crystal & symmetry & method & mean atomic volume [Å³ per atom] \\
\hline
RbLiNa2SeS & Imm2 & vdW-DF2 & 28.1 \\